First-principles data

## Al(CH₃CH(CH₂)CH₃)2Cl adsorbed on the Al/Co-terminated CoAl(110) surface
rev-vdW-DF2 results
remark: some starts fell apart, so it may be short-lived
d_min(Al–Co), adsorbate Al to surface Co: 2.48 Å
shortest Al(adsorbate)–Al(surface) bond length: 2.86 Å
d_min(Cl–Co), adsorbate Cl to surface Co: 2.32 Å
length of the longest Al-C bond within the adsorbed species: 2.05 Å
longest C–C bond in the adsorbed species: 1.53 Å
C–H bond length in the adsorbate: 1.16 Å

## bixbyite In₂O₃, indium vacancy defect (Vac_In), charge -2, spin 1/2, on the In site with 6 O at a mean 2.19 Å, about C1 symmetry, nucleus: O with 3 In at 2.09 to 2.15 Å, 3.04 Å from the atom with the most spin
r²SCAN on HSE06 geometries results
remark: this charge is never the stable one; in a test radical the isotropic part was over 25% off the all-electron value
isotropic part of the ¹⁷O hyperfine tensor: -19.4 MHz
electron–nuclear dipolar coupling constant T for ¹⁷O (A∥ = A_iso + 2T): -16.4 MHz

## monoclinic ZrO₂, carbon interstitial (Cᵢ), in the lowest form on its migration path
PBEsol results
remark: not checked against measurements
lowest principal value of the force dipole tensor at defect charge q = -2, Fermi level at the top of the valence band (positive when it dilates the crystal): 6.8 eV
intermediate principal value of the elastic dipole tensor (positive = expansive) for charge state -2, Fermi level at the VBM: 12.7 eV
maximum principal elastic dipole, charge -2, EF − E_VBM = 0 (positive for expansion): 20.4 eV

## gas-phase dissociation AlCl(OEt) → Al(OEt) + Cl
ωB97M-V//ωB97X-D3(BJ) results
remark: not checked against measurements
bond dissociation energy D_0: 2.82 eV